Computed values

Compound  Symmetry  System  Theory  Result
Ta2NiS5  No. 63  -  HSE06 + SOC  intrinsic electrical conductivity divided by the relaxation time at 300 K 0.00072 ×10¹⁸ per Ω m s; intrinsic electrical conductivity divided by the relaxation time at 600 K 0.16 ×10¹⁸ per Ω m s; intrinsic electrical conductivity divided by the relaxation time at 900 K 1.1 ×10¹⁸ per Ω m s
rutile MgF2  P42/mnm  Mg 2p core level, reference: magnesium, in space group 194  r²SCAN  E_B measured from E_VBM 47.29 eV; ΔBE -2.21 eV; initial-state contribution to the core-level shift -5.70 eV; final-state contribution to the core-level shift 3.49 eV